Simulation summary

When GeSnS3Se (space group P3m1) is calculated with DFT (PBE), the hole conductivity effective mass (directional harmonic mean) is 0.639 m0.
When the barium lead tin oxide BaPbSn2O6 (space group #38) ((100)-plane biaxial strain: -3%) is calculated with r2SCAN meta-GGA, the distance from Pb to its farthest first-shell neighbor is 2.465 Å and the perpendicular strain ε⊥ along the (100) normal is 2.043 %.